Within TASK, RbK2P (space group Pm-3m) is found to have a density of electronic states g(E) within roughly 0.4 eV on either side of the Fermi level of 0.383 states/eV per atom. orpiment (As2S3) (space group P21/c) (-3.6% uniaxial strain along [001], other dimensions held) was studied in evGW0@r²SCAN, where its calculated direct gap E_g,dir equals 3.056 eV. When unstrained As2S3 (phase not stated) is measured, the smallest direct gap is 2.9 eV (single crystal, 10 K, strong direct-transition edge, optical absorption). Ca2PdPtAu2Al4 (space group No. 38) was studied in HSE03+SOC, where its density of electronic states g(E) within roughly 0.2 eV on either side of the Fermi level equals 0.435 states/eV per atom. Nb2CoIrNi8 (space group No. 115) was studied in r2SCAN, where its formation energy from the elements equals -0.23 eV per atom.